{"formula": "beta-gallium sesquioxide", "sg": "C2/m, monoclinic", "case": "complex formed by a lithium interstitial and substitutional zinc on the gallium site, in its lowest form at each charge", "xc": "r2SCAN", "remark": "the supercell may bias an open shell's anisotropy; not checked against measurements", "lowest eigenvalue of the elastic dipole tensor in charge state +2, with the Fermi level at the VBM (positive for lattice expansion) [eV]": 8.5, "median eigenvalue of P_ij for q = +2 and E_F = E_v (positive = lattice expansion) [eV]": 8.9, "highest elastic dipole principal value for the defect with charge +2, Fermi level at the top of the valence band (expansion positive) [eV]": 19.9}
{"formula": "gaseous SnMe(NH2)3", "case": "name: triamido(methyl)tin", "xc": "binary-encounter-Bethe (BEB) theory on G0W0 levels//ωB97X-D3(BJ)", "remark": "not checked against measurements", "total cross section for ionization by electron impact at 10 eV [Å²]": 0.177, "total cross section for ionization by electron impact at 12 eV [Å²]": 0.979, "total cross section for ionization by electron impact at 15 eV [Å²]": 2.72, "total cross section for ionization by electron impact at 20 eV [Å²]": 6.28, "total cross section for ionization by electron impact at 30 eV [Å²]": 11.2, "total cross section for ionization by electron impact at 50 eV [Å²]": 15.1}
{"formula": "fluorine-terminated anatase TiO2(101) (5.2 terminal F/nm², 5.2 bridging F/nm²)", "case": "I atom (in H2ISi; bonded to Si) of reacted SiH2I2 (split into FH2ISi (with F from the slab, with no bond to the surface) and I (on Ti)), coverage 0.86 per nm²", "xc": "r²SCAN ΔSCF on r²SCAN+rVV10 geometries", "remark": "not checked against measurements; other products may be lower", "I 3d5/2 core-level shift (CLS) from the line of I bound to Si in gas-phase SiH2I2 [eV]": -0.51, "initial-state contribution to the iodine 3d5/2 chemical shift from iodine bonded to silicon in SiH2I2 vapour [eV]": 0.35, "final-state relaxation contribution to the I 3d5/2 chemical shift from iodine bonded to silicon in the free SiH2I2 molecule [eV]": -0.86}
{"formula": "hafnium zirconate (HfZrO4)", "sg": "Pc, monoclinic", "case": "complex formed by substitutional silicon on the hafnium site and substitutional lanthanum on the zirconium site, polar orthorhombic phase, Hf and Zr in alternate (001) planes, charge -1", "xc": "r2SCAN", "Bader charge of one Zr atom 3.9 Å from the defect center [e]": 2.69, "Bader charge of one O atom 4.0 Å from the defect center [e]": -1.29, "Bader charge of one O atom 4.1 Å from the defect center [e]": -1.33, "Bader charge of one Hf atom 4.6 Å from the defect center [e]": 2.65, "Bader charge of one Zr atom 4.9 Å from the defect center [e]": 2.66}
{"formula": "hydrogen-passivated Ge(100)-2×1 surface with one hydrogen atom on each dimer atom", "case": "etch step (*Ge)2(*GeH)Ge• + HCl(g) → (*Ge)2(*GeH)GeCl + H(g) (the dangling bond taking Cl from HCl), 1.28 nm² cell", "xc": "r²SCAN+rVV10", "ΔE_ZPE, adsorbed reactant to TS [eV]": -0.15, "ΔZPE (separated reactants → TS) [eV]": -0.13, "vibrational zero-point correction to ΔE_ads of the unreacted molecule [eV]": 0.02, "zero-point contribution to ΔE_rxn from separated reactants to separated products [eV]": -0.15}
{"formula": "a-InZnO (In:Zn = 1:2)", "case": "In atom (bonded to 4 O and 1 H; to 5 O without the defect; 1.95 Å from the defect) at an O vacancy holding one H (charge +1; as H on metal; the missing O was bonded to 2 In and 2 Zn; nearest metals Zn at 1.9 Å, In at 2.1 Å, In at 2.2 Å, Zn at 2.7 Å and Zn at 3.4 Å)", "xc": "r2SCAN", "remark": "not checked against measurements; a learned potential made the glass; includes a lasting rearrangement of the glass; without the cell's charged background, about 0.2 eV higher per unit of positive charge; with the core hole its sign may differ", "initial-state ΔBE(In 1s) vs. the In mean in the defect-free film [eV]": 0.41, "initial-state contribution to the In 1s binding energy shift, referenced to the same atom with no defect present [eV]": 0.16}
{"formula": "zinc-blende SiGe", "sg": "F-43m", "case": "interstitial H next to interstitial O, an ordered alloy, net spin 0 μB at charge +1 and 1 μB at charge 0, in a metastable form at charge +1", "xc": "HISS", "remark": "one charge is never the lowest (negative U); such values missed their lab check", "ΔE_rel at q = +1, initial geometry q = 0 [eV]": 0.88, "ΔE_rel at q = 0, initial geometry q = +1 [eV]": 0.25}
{"formula": "Al2SbAs", "sg": "P-4m2", "case": "Te on Sb's site, an ordered alloy", "xc": "HSE06", "nearest-neighbor Te-Al distance (charge state +1) [Å]": 2.71, "off-center distance of the Te dopant, charge state +1 [Å]": 0.00}